DFT results

At the PBEsol ΔSCF on r²SCAN+rVV10 geometries level, a C atom (bonded to 3 H and Si; one of 3 alike) of intact adsorbed SiHMe3 on Mo(110), with half a layer of O in threefold hollows (2×1) (coverage 0.89 per nm²) (remark: its lab check passed, but had no case like this; at best metastable, as a reacted form is lower; the hole is probably overscreened in this small cell) shows a core-level C 1s binding energy (from the Fermi level, calibrated to one measured line) of 284.22 eV. According to PBEsol ΔSCF on r²SCAN+rVV10 geometries, a C atom (in CH3; bonded to 3 H, and to Si of the surface) of reacted AlMe2Cl (split into CH3Al (on N), CH3 (on Si) and Cl (on Si)) on bare β-Si3N4 (10-10) surface (at a coverage of 0.76/nm²) (remark: its lab check passed, but had no case like this; other products may be lower) has a core-level C 1s binding energy (from the vacuum level of the adsorbate-free surface, calibrated to one measured line) of 290.10 eV. According to PBEsol ΔSCF on r²SCAN+rVV10 geometries, a C atom (in C9H24HfN3; bonded to 2 H, N and C; one of 3 alike) of the adsorbed product of the step O-H* + Hf(NEtMe)4 → O-Hf(NEtMe)3* + HNEtMe on hydroxylated monoclinic HfO2(-111) surface (2.3 terminal OH/nm², 2.3 bridging OH/nm²) (at a coverage of 0.76/nm²) (remark: its lab check passed, but had no case like this; the product may have lower forms) has a core-level C 1s binding energy (from the vacuum level of the adsorbate-free surface, calibrated to one measured line) of 290.33 eV. According to r²SCAN ΔSCF on r²SCAN+rVV10 geometries, a C atom (in C2H8NOSi; bonded to 3 H and N; one of 2 alike) of the adsorbed product of the step O-SiH(NMe2)2* + H2O → O-SiH(NMe2)(OH)* + HNMe2 (earlier: SiH(NMe2)3 binds at O-H and loses NMe2 as HNMe2) on OH-terminated α-cristobalite SiO2(101) bearing 4.9 single Si–OH groups per square nanometer (at a coverage of 0.61/nm²) (remark: its lab check passed, but had no case like this; the product may have lower forms) has a core-level C 1s binding energy (from the vacuum level of the adsorbate-free surface, calibrated to one measured line) of 291.29 eV. At the r²SCAN ΔSCF on r²SCAN+rVV10 geometries level, a C atom (bonded to 3 H and N; one of 2 alike) of intact adsorbed 1,3-dimethylimidazol-2-ylidene on Ru(0001) with 1 ML of H in fcc sites (at a coverage of 0.99/nm²) (remark: its lab check passed, but had no case like this; at best metastable, as a reacted form is lower; the hole is probably overscreened in this small cell) shows a core-level C 1s binding energy (from the Fermi level, calibrated to one measured line) of 286.21 eV. According to r²SCAN ΔSCF, the mean line of the regular C atoms inside the electrode in a stack of monoclinic HfO2(001) between Ti3AlC(001) electrodes (remark: one small model of the interface) has a core-level C 1s binding energy (from the Fermi level, calibrated to one measured line) of 281.98 eV. According to HSE06 ΔSCF on r²SCAN+rVV10 geometries, a C atom (in C6H17N2OZr; bonded to 3 H and C; one of 2 alike) of the adsorbed product of the step O-Zr(NEtMe)3* + H2O → O-Zr(NEtMe)2(OH)* + HNEtMe (earlier: Zr(NEtMe)4 binds at O-H and loses NEtMe as HNEtMe) on amorphous InGaZnO4 with a surface OH density of 6.9 nm⁻² (at a coverage of 0.86/nm²) (remark: its lab check passed, but had no case like this; one small patch, and a learned potential made the glass; the surface is metastable, as it has a lower form; the product may have lower forms) has a core-level C 1s binding energy (from the vacuum level of the adsorbate-free surface, calibrated to one measured line) of 289.69 eV. At the PBEsol ΔSCF on r²SCAN+rVV10 geometries level, a C atom (bonded to 3 H and C) of gaseous butanol (BuOH) (isolated gas-phase molecule) shows a core-level C 1s binding energy (from the vacuum level, calibrated to one measured line) of 290.46 eV and a core-level C 1s binding-energy shift (relative to C bonded to 4 H in gaseous CH4) of -0.38 eV. At the RPBE ΔSCF on r²SCAN+rVV10 geometries level, a C atom (bonded to 2 H, O and C) of gaseous ethanol (EtOH) (isolated gas-phase molecule) shows a core-level C 1s binding energy (from the vacuum level, calibrated to one measured line) of 292.26 eV and a core-level C 1s binding-energy shift (relative to C bonded to 4 H in gaseous CH4) of 1.42 eV. According to PBEsol ΔSCF on r²SCAN+rVV10 geometries, a C atom (bonded to 3 H and Si; one of 3 alike) of intact adsorbed SiMe3Cl on Ir(111)-(2×2)-O (θ = 1/4, fcc sites) (at a coverage of 0.98/nm²) (remark: its lab check passed, but had no case like this; at best metastable, as a reacted form is lower; the hole is probably overscreened in this small cell) has a core-level C 1s binding energy (from the Fermi level, calibrated to one measured line) of 284.09 eV. According to PBEsol ΔSCF on r²SCAN+rVV10 geometries, a C atom (bonded to O and 2 C, and to Co of the surface; one of 2 alike) of intact adsorbed acetylacetone (enol) on clean Co(0001) (at a coverage of 1.19/nm²) (remark: its lab check passed, but had no case like this) has a core-level C 1s binding energy (from the Fermi level, calibrated to one measured line) of 285.56 eV. According to HSE06 ΔSCF on r²SCAN+rVV10 geometries, a C atom (in C8H24N4Ta; bonded to 3 H and N; one of 8 alike) of the adsorbed product of the step O-H* + Ta(NMe2)5 → O-Ta(NMe2)4* + HNMe2 on hydroxylated α-Al2O3(0001) slab carrying 15.3 bridging OH groups per square nanometer of surface (at a coverage of 0.73/nm²) (remark: its lab check passed, but had no case like this; the product may have lower forms) has a core-level C 1s binding energy (from the vacuum level of the adsorbate-free surface, calibrated to one measured line) of 289.46 eV.